Computed values

compound & symmetry & system & method & remark & result \\
\hline
crystalline AlF$_3$ & R-3c & etch reaction AlF3(s) + DME(g) → AlF3(DME)(g) (DME = 1,2-dimethoxyethane) & RPBE//r2SCAN+rVV10 & only r2SCAN+rVV10 has a lab check's verdict & net reaction energy per atom removed 0.91 eV \\
Mn on the Ni sublattice at the Σ5 (310)[001] symmetric tilt GB of NiSi$_2$ with the fluorite structure & - & solute on the Ni site 0.9 Å away from the interface plane, boundary area of 0.92 nm² per solute atom & r²SCAN & not checked against measurements & E$_{seg}$ relative to a substitutional site in bulk NiSi$_2$ (negative if bound) 0.73 eV \\
ScBr$_3$_ad on the Al$_3$Sc(111) facet terminated by both Al and Sc and already bearing CH$_3$ at a surface density of 8.6 nm⁻² & - & A = 1.16 nm² & rev-vdW-DF2 & this method missed its lab check on clean surfaces; the layer rearranges into a higher form than its reference, and a lower one may exist; it binds differently on the clean surface & change in adsorbate binding energy from the clean surface (positive = weakened, negative = strengthened) 1.69 eV \\
Y on Al's site near the interface of amorphous Al2O3 on amorphous InGa3Zn2O8 & - & 0.2 Å into the amorphous InGa3Zn2O8 from interface 1, at a site bonded to 5 O & HISS & one site in one model; shallow levels aren't counted & stable charge state across the a-InGa$_3$Zn$_2$O$_8$ band gap 0.00 e \\
polar orthorhombic Hf$_{0.5}$Zr$_{0.5}$O$_2$(001) thin film (space group Pca2_1) with silicon-terminated CoSi$_2$(001) top and bottom electrodes shorted together & - & 8 cation planes thick, ordered alloy, fluorite-type CoSi2 strained to fit the film, abrupt single-domain model, polarization counted from cubic fluorite, with 1/2 O removed for each outermost cation at its top interface, polarized away from the top interface, planes counted from the interface that the polarization points away from & r2SCAN+rVV10 & not checked against measurements; the electrode is strained by up to 5.1% & plane-resolved DOS at E = E$_F$ in cation plane no. 7 0.0048 per eV per cation; plane-resolved DOS at E = E$_F$ in cation plane no. 8 0.14 per eV per cation \\
gaseous InCl2(Me-amd) & - & name: dichloro(N,N'-dimethylacetamidinato)indium & binary-encounter-Bethe (BEB) theory on G0W0 levels//ωB97X-D3(BJ) & not checked against measurements & total cross section for ionization by electron impact at 70 eV 25.9 Å²; total cross section for ionization by electron impact at 100 eV 25.3 Å²; total cross section for ionization by electron impact at 200 eV 20.2 Å²; total cross section for ionization by electron impact at 500 eV 12.0 Å²; total cross section for ionization by electron impact at 1000 eV 7.33 Å² \\
α-cristobalite SiO2(101) with 4.9 single silanols per nm² & - & band of the bend of OH bonded to Si (mixed with the Si-O stretch of OH bonded to Si; motion of the slab's own bonds; the lower in wavenumber of 2 such; one mode per cell) at the reacting site after the step O-HfBr3* + H2O → O-HfBr2(OH)* + HBr (earlier: HfBr4 binds at O-H and loses Br as HBr), 1.6 nm² cell & rev-vdW-DF2 & not checked against measurements; the product may have lower forms & out-of-plane IR intensity per cell 19 km/mol \\
single Ni_ad on Si(111) with all top-layer Si atoms singly F-terminated & - & - & r2SCAN+rVV10 & this method missed its lab check on barriers; it lies within the top layers, so is no ordinary adatom; the saddle lies beneath the surface; an idealized termination & lowest hopping diffusion barrier 0.240 eV \\